{"compound": "Tb₂SrO₄", "space_group": "Pnma, No. 62", "system": "at T = 600 K", "method": "r2SCAN", "lattice thermal conductivity [W/m-K]": 2.1, "κ_lat without phonon-isotope scattering [W/m-K]": 2.1, "phonon thermal conductivity κ_ph in grains of size 100 nm [W/m-K]": 1.8, "lattice thermal diffusivity (D_lat) [mm²/s]": 0.79, "C_V/V [MJ/(m³ K)]": 2.68, "heat-capacity-weighted anharmonic linewidth (% of frequency)": 6.8}
{"compound": "Co2GeO4", "space_group": "R-3m", "system": "at 600 K", "method": "r2SCAN+U", "a-axis lattice thermal conductivity [W/m-K]": 10, "κ_ph ∥ b [W/m-K]": 10, "κ_ph ∥ c [W/m-K]": 11}
{"compound": "Sn₂ZrO₆", "space_group": "P3̄1m, No. 162", "system": "at T = 300 K", "method": "r2SCAN", "a-axis lattice thermal conductivity [W/m-K]": 18, "κ_ph ∥ b [W/m-K]": 18, "κ_ph ∥ c [W/m-K]": 16}
{"compound": "CoGeO₃", "space_group": "C2/c, No. 15", "system": "at T = 300 K", "method": "r2SCAN+U", "lattice thermal conductivity [W/m-K]": 9.0, "κ_lat without phonon-isotope scattering [W/m-K]": 9.1, "phonon thermal conductivity κ_ph in grains of size 100 nm [W/m-K]": 5.4, "lattice thermal diffusivity (D_lat) [mm²/s]": 3.2, "C_V/V [MJ/(m³ K)]": 2.77, "heat-capacity-weighted anharmonic linewidth (% of frequency)": 1.5}
{"compound": "Mg2Ga2Se4S", "space_group": "P-3m1", "system": "at 600 K", "method": "r2SCAN+rVV10", "a-axis lattice thermal conductivity [W/m-K]": 3.0, "κ_ph ∥ b [W/m-K]": 3.0}
{"compound": "Cu₂YKO₄", "space_group": "P4/mmm, No. 123", "system": "at T = 600 K", "method": "r2SCAN", "lattice thermal conductivity [W/m-K]": 4.4, "κ_lat without phonon-isotope scattering [W/m-K]": 4.4, "phonon thermal conductivity κ_ph in grains of size 100 nm [W/m-K]": 3.4, "lattice thermal diffusivity (D_lat) [mm²/s]": 1.4, "C_V/V [MJ/(m³ K)]": 3.03, "heat-capacity-weighted anharmonic linewidth (% of frequency)": 5.7}
{"compound": "AgYSrTe₂S", "space_group": "Cmcm, No. 63", "system": "at T = 600 K", "method": "r2SCAN+rVV10", "a-axis lattice thermal conductivity [W/m-K]": 1.1, "κ_ph ∥ b [W/m-K]": 0.75, "κ_ph ∥ c [W/m-K]": 0.79}
{"compound": "Ca2Mo3O8", "space_group": "P-1", "system": "at 300 K", "method": "r2SCAN+U", "a-axis lattice thermal conductivity [W/m-K]": 7.2, "κ_ph ∥ b [W/m-K]": 10, "κ_ph ∥ c [W/m-K]": 6.5}
{"compound": "Hg2ZnS3", "space_group": "Cmc21", "system": "at 300 K", "method": "r2SCAN", "lattice thermal conductivity [W/m-K]": 0.76, "κ_lat without phonon-isotope scattering [W/m-K]": 0.76, "phonon thermal conductivity κ_ph in grains of size 100 nm [W/m-K]": 0.55, "lattice thermal diffusivity (D_lat) [mm²/s]": 0.47, "C_V/V [MJ/(m³ K)]": 1.63, "heat-capacity-weighted anharmonic linewidth (% of frequency)": 4.7}
{"compound": "CaSn2F6", "space_group": "C2/c", "system": "at 300 K", "method": "r2SCAN", "a-axis lattice thermal conductivity [W/m-K]": 1.4, "κ_ph ∥ b [W/m-K]": 1.2, "κ_ph ∥ c [W/m-K]": 1.4}
{"compound": "MnFeP₂O₈", "space_group": "Pmn2₁, No. 31", "system": "at T = 300 K", "method": "r2SCAN+U", "a-axis lattice thermal conductivity [W/m-K]": 5.0, "κ_ph ∥ b [W/m-K]": 3.9, "κ_ph ∥ c [W/m-K]": 4.5}
{"compound": "CoSn(BO3)2", "space_group": "R-3", "system": "at 600 K", "method": "r2SCAN+U", "a-axis lattice thermal conductivity [W/m-K]": 7.8, "κ_ph ∥ b [W/m-K]": 7.8, "κ_ph ∥ c [W/m-K]": 5.9}